DFT results

HSE06 on r²SCAN geometries run on silicon (Si) in Fd-3m, #227, Si vacancy at a Frank partial of vacancy character, Burgers vector 1/3⟨111⟩, line along ⟨110⟩, fault plane (111), core structure: 5/7 ring, with every atom fourfold, one defect per 15.4 Å of line (remark: not checked against measurements) finished: lowest-formation-energy charge state in the dislocation core, EF at midgap = 0.00 e, thermodynamically stable defect charge state in bulk, midgap Fermi level = 0.00 e, (+1/0) transition level above the bulk valence band maximum for the defect at the dislocation core = 0.47 eV, (0/-1) transition level above the bulk valence band maximum for the defect at the dislocation core = 0.74 eV, charge transition level ε(+2/+1) in the bulk, relative to the VBM = 0.08 eV, charge transition level ε(+1/0) in the bulk, relative to the VBM = 0.12 eV
PBEsol + harmonic transition-state theory on rescaled r²SCAN geometries and vibrations run on Ta2AlC in P63/mmc, #194, N hopping between interstitial positions, in the fastest direction, within the (001) plane, under 1 bar of N2, as if the solution stayed dilute and no compound formed (remark: not checked against measurements; one saddle of the network is mostly a move of host atoms, with an assumed prefactor; beyond the dilute limit, so only a formal value) finished: log10 P (permeability in atoms/m/s, T = 100 °C) = 3.6, log10 P (permeability in atoms/m/s, T = 400 °C) = 9.9, log10 P (permeability in atoms/m/s, T = 800 °C) = 12.9
r²SCAN run on scandium trialuminide (Al3Sc) in Pm-3m, #221, Y_Sc defect, rich limits set by the pure elements or spontaneous vacancies, ignoring other compounds (remark: not checked against measurements) finished: defect formation energy of dissolved Y, Al-rich chemical potentials, bulk Y reference = -1.65 eV, defect formation energy of dissolved Y, Sc-rich chemical potentials, bulk Y reference = 0.32 eV
RPBE on r²SCAN+rVV10 geometries run on short-circuited Mo(110)/Hf0.5Zr0.5O2(001)/Mo(110) capacitor with a polar Pca2_1 film, 8 cation planes thick, ordered alloy, bcc Mo strained to fit the film, abrupt single-domain model, polarization counted from cubic fluorite, polarized from bottom to top, with one added H atom in the bottom electrode, one per 79 Å², neutral cell (remark: not checked against measurements) finished: energy to add one H relative to H2 at 0 K, uncorrected = 0.32 eV
DD-PBE0 on HSE06 geometries run on zinc blende gallium arsenide in F-43m, #216, Se_As–V_Ga complex, charge 0, spin 1, about Cs symmetry, nucleus: As with 4 Ga at 2.45 to 2.47 Å, 4.08 Å from the atom with the most spin, mean of 2 alike (remark: the ground state is unsure; the isotropic part lacks core polarization) finished: ⁷⁵As isotropic hfcc = 6.13 MHz, b(⁷⁵As) (anisotropic hf term, A∥ = a + 2b) = 9.11 MHz
transition-state theory with Eckart tunneling on r²SCAN-D4//ωB97X-D3(BJ) run on metathesis reaction MoO2I2 + BCl3 → MoO2ClI + BCl2I in the gas phase (remark: not checked against measurements; a lower saddle may exist) finished: log10 of the high-pressure-limit rate constant (cm³ molecule⁻¹ s⁻¹) at 100 °C = -24.6, log10 of the high-pressure-limit rate constant (cm³ molecule⁻¹ s⁻¹) at 200 °C = -22.5, log10 of the high-pressure-limit rate constant (cm³ molecule⁻¹ s⁻¹) at 300 °C = -21.1, log10 of the high-pressure-limit rate constant (cm³ molecule⁻¹ s⁻¹) at 400 °C = -20.2
HSE06 run on regular Ga-O bond near the interface of Al2O3-covered GaN(0001), 0.1 Å into the amorphous Al2O3 from interface 1, the Ga face, (0001), of GaN against Al2O3, total charge 0, reaction: among the atoms of Ga-O + HF, a step that breaks Ga-O, Al-F, O-H and Al-F and forms Ga-F, O-H, O-Al and O-Al (remark: one path at one site in one model; a more direct path may be much lower; not checked against measurements) finished: forward reaction barrier = 2.02 eV, reverse barrier = 0.77 eV
HSE06 run on wurtzite zinc oxide in P63mc, #186, Ag_Zn–Na_Zn complex, charge 0, spin 1, about Cs symmetry, nucleus: Zn with 4 O at 1.95 to 2.02 Å, 3.25 Å from the atom with the most spin, mean of 2 alike finished: eQV_zz/h (⁶⁷Zn) = 13.0 MHz, η = 0.34, net spin within the atom's Voronoi cell = 0.003 electrons, integrated s spin density inside the atomic PAW sphere = -0.002 electrons, p contribution to the site's PAW-sphere spin magnetisation = -0.002 electrons, d-orbital spin population in the atom's PAW sphere = 0.008 electrons